Simulation summary

Calculations on BeSiAsP (I212121) with r2SCAN meta-GGA yield a total magnetic moment per atom of 0.00 Bohr magnetons per atom.
With HSE06 hybrid DFT, we obtain for ScV2O6 (Cm) (remark: the magnetic order is undecided) a total magnetic moment per atom of 0.11 Bohr magnetons per atom.
With r2SCAN meta-GGA, we obtain for half-Heusler LiMgP (No. 216) a total magnetic moment per atom of 0.00 Bohr magnetons per atom.
Calculations on O3-NaScO2 with r2SCAN meta-GGA yield a total magnetic moment per atom of 0.00 Bohr magnetons per atom.
With r2SCAN+rVV10, we obtain for (ClOF2)(PF6) (Pna21) a total magnetic moment per atom of 0.00 Bohr magnetons per atom.
Calculations on cubic CaIn3 (No. 221) with revTPSS yield a total magnetic moment per atom of 0.00 Bohr magnetons per atom.
Calculations on 1T-vanadium(IV) sulfide with r2SCAN+rVV10 (remark: the magnetic order is undecided) yield a total magnetic moment per atom of 0.33 Bohr magnetons per atom.
With r2SCAN meta-GGA, we obtain for chalcopyrite CuInS2 (I-42d) a total magnetic moment per atom of 0.00 Bohr magnetons per atom.
With r2SCAN meta-GGA, we obtain for orthorhombic Ca3Ag4Al7 (No. 71) a total magnetic moment per atom of 0.00 Bohr magnetons per atom.
Calculations on MnAl3 (P-6m2) with r2SCAN meta-GGA yield a total magnetic moment per atom of 0.09 Bohr magnetons per atom.
Calculations on cubic FePd6Bi (No. 225) with r2SCAN meta-GGA yield a total magnetic moment per atom of 0.00 Bohr magnetons per atom.
With r2SCAN+rVV10, we obtain for Sb(SH)S (Pnma) a total magnetic moment per atom of 0.00 Bohr magnetons per atom.
With r2SCAN+rVV10, we obtain for cubic Al8BiAs7 (No. 216) a total magnetic moment per atom of 0.00 Bohr magnetons per atom.
Calculations on monoclinic Sc5CS4 (No. 12) with r2SCAN meta-GGA yield a total magnetic moment per atom of 0.00 Bohr magnetons per atom.
Calculations on rhombohedral ordered Hg0.2Cd0.8Te (No. 160) with r2SCAN+rVV10 yield a total magnetic moment per atom of 0.00 Bohr magnetons per atom.
With DFT (PBEsol), we obtain for hexagonal Ti3GeN2 (No. 194) a total magnetic moment per atom of 0.00 Bohr magnetons per atom.
With r2SCAN meta-GGA, we obtain for LaO(NO3) (Pmmn) a total magnetic moment per atom of 0.00 Bohr magnetons per atom.
Calculations on monoclinic yttrium disulfide (No. 12) with r2SCANh yield a total magnetic moment per atom of 0.00 Bohr magnetons per atom.
Calculations on monoclinic Ca2LaRuO6 (No. 7) with r2SCAN+rVV10 yield a total magnetic moment per atom of 0.00 Bohr magnetons per atom.
With r2SCAN+rVV10, we obtain for monoclinic Sc2GeTe4 (No. 12) a total magnetic moment per atom of 0.00 Bohr magnetons per atom.
With r2SCAN meta-GGA, we obtain for orthorhombic MgRh8Sn2 (No. 71) a total magnetic moment per atom of 0.00 Bohr magnetons per atom.
With r2SCAN meta-GGA, we obtain for corundum-type iridium sesquioxide a total magnetic moment per atom of 0.00 Bohr magnetons per atom.
Calculations on rhombohedral ordered Zr0.5Ti0.5C (No. 166) with r2SCAN meta-GGA yield a total magnetic moment per atom of 0.00 Bohr magnetons per atom.
Calculations on cubic Cu2ZrSn (No. 225) with r2SCAN meta-GGA yield a total magnetic moment per atom of 0.00 Bohr magnetons per atom.
With revTPSS, we obtain for trigonal ZrTa2C3 (No. 164) a total magnetic moment per atom of 0.00 Bohr magnetons per atom.
With r2SCAN+rVV10, we obtain for orthorhombic LiSi2N3 (No. 36) a total magnetic moment per atom of 0.00 Bohr magnetons per atom.
Calculations on orthorhombic NaCuHfSe3 (No. 62) with r2SCAN meta-GGA yield a total magnetic moment per atom of 0.00 Bohr magnetons per atom.
Calculations on Li4BaAs2 (R-3m) with r2SCAN+rVV10 yield a total magnetic moment per atom of 0.00 Bohr magnetons per atom.
Calculations on NaPbF3 (R3c) with r2SCAN meta-GGA yield a total magnetic moment per atom of 0.00 Bohr magnetons per atom.
Calculations on trigonal Sc3OsCu2 (No. 164) with r2SCAN meta-GGA yield a total magnetic moment per atom of 0.00 Bohr magnetons per atom.
Calculations on Th5Si6 (Cmmm) with DFT (PBEsol) yield a total magnetic moment per atom of 0.00 Bohr magnetons per atom.
With r2SCAN+U, we obtain for triclinic Fe10O11 (No. 2) a total magnetic moment per atom of 0.00 Bohr magnetons per atom.